Crystal & Space group & Case & experimental value & Functional & Remark & Result \\
\hline
Hg$_3$SeS$_2$ & C2, monoclinic & - & - & HSE & - & calculated minimum direct energy gap 2.09 eV \\
YB & R-3m & - & - & r²SCAN & - & net magnetization 0.00 μB/atom \\
Mg$_2$ZnS$_3$ & Cc, monoclinic & - & - & r²SCAN & - & K$_0$ 65 GPa \\
PdCu$_6$ & R-3m, rhombohedral & - & - & r2SCAN-L & - & formation energy -0.01 eV/atom \\
gahnite (ZnAl$_2$O$_4$) & - & - & density 4.62 g/cm³ (gahnite, 298 K) & r2SCANh & - & calculated minimum direct energy gap 5.79 eV; calculated density 4.65 g/cm³; decomposition energy (negative if stable) -67 meV atom⁻¹ \\
BaMg$_2$Cl$_6$ & P-31m, trigonal & - & - & r2SCAN+rVV10 & - & E$_{ST}$ (hole) 1.13 eV; self-trapped hole level depth 3.02 eV \\
Pd18BTe24 & Cm & no spin & - & r²SCAN & - & formation energy -0.28 eV/atom \\
Mg2SnGeN4 & Pmn21 & - & - & HSE & - & calculated minimum direct energy gap 2.73 eV; calculated electronic band gap E$_g$ with SOC included 2.73 eV \\
Zr2Ge & I4/mcm & - & - & r2SCAN+rVV10 & - & formation energy -0.83 eV/atom \\
Cd$_3$Nb(H$_2$PO$_3$)$_8$·4H$_2$O & P1, triclinic & - & - & r2SCAN+rVV10 & the magnetic order is undecided & net magnetization 0.05 μB/atom \\
NaBi$_3$O$_4$I$_2$(001) surface & Amm2, orthorhombic & - & - & r²SCAN & - & γ$_{surf}$ 0.25 J m⁻² \\
Al$_2$CS & R-3m, rhombohedral & - & - & HSE & - & calculated bandgap 3.29 eV \\
CaVO$_2$(10-14) surface & R-3m, rhombohedral & - & - & r2SCAN+U & - & adsorption energy for CO bound to a cationic metal or metalloid centre -1.17 eV \\
TaXe8I7F56 & I4 & - & - & r2SCAN+rVV10 & - & formation energy -1.56 eV/atom \\
Ca$_3$Ag$_2$Al$_7$(0001) surface & R-3m, rhombohedral & - & - & r²SCAN & - & γ$_{surf}$ 1.00 J m⁻² \\
Hf$_4$N(001) surface & Pmna, orthorhombic & - & - & RPBE & - & *CO adsorption energy ΔE from RPBE -2.64 eV \\
AgPt$_4$Tb & F$\bar{4}$3m, no. 216 & - & - & r²SCAN & - & K$_0$ 187 GPa \\
LaIr$_4$Ge$_6$ & I-42m, tetragonal & - & - & r²SCAN & - & average energy of a set of vacancies 0.65 eV \\
pyrite-type ZnSe2 & Pa-3 & - & - & r2SCAN+rVV10 & - & formation energy -0.45 eV/atom \\
CaAl4S7 & Pmn21 & - & - & r²SCAN & - & formation energy -1.42 eV/atom \\
Ta$_5$NbC$_6$ & C2/m, monoclinic & dilute Mg solute & - & r²SCAN & - & enthalpy of solution of Mg substituting for Nb -0.26 eV; ΔH$_{sol}$(Mg on Nb site) at saturation -0.26 eV; relaxation volume of Mg on the Nb site -0.6 Å3 \\
ZnCN$_2$(110) surface & I-42d, tetragonal & - & - & HSE06, as a correction to r2SCAN+rVV10 & - & HSE06-calculated ionization energy (IE) 7.49 eV; HSE06 electron affinity 2.55 eV \\
Y12Ag5In & Immm & - & - & r²SCAN & - & net magnetization 0.00 μB/atom \\
YMgCo2Ni2 & Imm2 & - & - & r²SCAN & - & calculated density 6.74 g/cm³; decomposition energy (negative if stable) 26 meV atom⁻¹; atomisation energy per atom 4.27 eV/atom; density of states at the Fermi level 0.42 per eV per atom \\
NaAlTe$_2$(110) surface & I-42d, tetragonal & - & - & RPBE & - & H adsorption energy (RPBE) 0.82 eV \\
Zn2BeO3 & Cmc21 & - & - & r2SCAN+rVV10 & - & electron effective mass 0.33 m_e \\
Sr$_2$Zr$_7$O$_{16}$ & R-3, rhombohedral & - & - & r2SCAN, harmonic & - & r2SCAN-calculated lowest optical vibrational frequency at Γ (minus sign for imaginary modes) 107 cm-1; highest Γ-point phonon frequency without LO-TO splitting (r2SCAN) 774 cm-1; softest cell-doubling zone-boundary phonon in r2SCAN (imaginary frequencies given as negative) 70 cm-1; r2SCAN imaginary soft-mode frequency (most negative value, 0 if none) 0 cm-1; upper limit of the r2SCAN phonon spectrum 777 cm-1; first moment of the normalized r2SCAN phonon density of states 351 cm-1 \\
Sc2GaTe & P63/mmc & - & - & DFT-LDA & - & net magnetization 0.00 μB/atom \\
Mg3CdSe4 & P-43m & interstitial Cu & - & r2SCAN+rVV10 & - & lattice volume expansion due to a single copper interstitial 15.1 Å3; M$_{tot}$(host cell + one Cu atom) − M$_{tot}$(host cell) 0.00 μ_B \\
CrSe$_7$F$_{48}$(11-23) surface & R-3, rhombohedral & spin polarisation off & - & r2SCAN+rVV10 & - & γ$_{surf}$ 0.12 J m⁻² \\
Yb$_4$Ni$_2$C$_5$ & Pmm2, orthorhombic & - & - & r²SCAN & - & atomic volume 13.8 A^3/atom \\
PbTe$_2$ & I4/mcm, tetragonal & - & - & r²SCAN & - & calculated density 7.57 g/cm³; decomposition energy (negative if stable) 60 meV atom⁻¹; atomisation energy per atom 2.73 eV/atom; density of states at the Fermi level 0.05 per eV per atom \\